L21 InCu2Sm by HSE06 (remark: not the ground state) → density of electronic states g(E) within roughly 0.2 eV on either side of the Fermi level 0.839 states/eV per atom, near-EF spin polarization 16.09 %
(11-20)-oriented IrKS2 surface (P-3m1, #164), 3.7 Å thick by HSE12+SOC → calculated bandgap energy 1.16 eV
Al5InAs6 (C2, #5) by r2SCAN+D4 → hole effective mass (harmonic mean over directions) 0.253 m_0
Pd2ZrSb (P6_3/mmc, #194), Va_Zr^0, 32 atoms per supercell by r2SCAN+SOC → density of electronic states g(E) within roughly 0.4 eV on either side of the Fermi level 0.553 states/eV per atom